Simulation summary

Calculations on cubic Si4GeC3 (P-43m) with LDA yield a heat of formation of 0.21 eV atom⁻¹.
Calculations on rhombohedral GeBi2Te4 (R3m) with rev-vdW-DF2 (remark: doubtful) yield a CBM effective mass of 0.12 mₑ.
Calculations on a (001)-oriented film of SiO2 (silicon(IV) oxide) (with a thickness of about 8 Å) with PBEsol yield an E_vac − E_VBM of 6.85 eV.
Calculations on the (11-20) wurtzite SiGe surface (H-terminated 5.8 Å slab) with LDA yield a CBM depth below vacuum of 2.76 eV.
With rev-vdW-DF2, we obtain for a neutral Nb-on-W antisite defect (site 2 of 2) in orthorhombic TaNbW2Se8 (Pmm2) (periodic cell with 24 atoms) a mean radial shift ⟨Δr⟩ of the defect's first neighbours (negative if inward) of 0.030 angstrom and a displacement d_max of the most displaced host atom of 0.030 angstrom.
Calculations on the (1 0 0) orthorhombic SnPbGe2 surface (Pmn21) (4.4-Å-thick slab) with LDA (remark: doubtful: it includes the strain energy of another functional's geometry) yield an E_surf of 0.69 J/m².
With LDA, we obtain for orthorhombic HfTiNb2Ge8 (C222) (remark: doubtful: it includes the strain energy of another functional's geometry) a mixing enthalpy with respect to F222 TiNbGe4 and F222 HfNbGe4 of 0.540 meV per atom.
Calculations on rhombohedral Sr3MgIrO6 (R-3c) with HSE06 yield a magnetic moment of 0.09 μB/atom.
With optB88-vdW, we obtain for the (001) surface of ZrGeO4 (I41/a) (7.9 Å film) an E_vac − E_VBM of 7.62 eV.
With PBE, we obtain for the (0 1 0) monoclinic InGaS3 surface (Cm) (7.7-Å-thick slab) a mean nearest-neighbour (NN) spacing of 2.301 angstrom, a slab thickness between the outermost nuclei of 7.548 angstrom and a minimum interatomic distance of 2.206 angstrom.
Calculations on the (0 1 0) monoclinic HfZrS4 surface (P21/c) (6.3-Å-thick slab) with PET-OMat-S (machine-learned potential) yield an E_surf of 0.28 J/m².
Calculations on rock-salt SnP (Fm-3m) with PBEsol yield a length of lattice vector a of 5.512 angstrom. In experiments on it, a = 5.536 Å (NaCl type).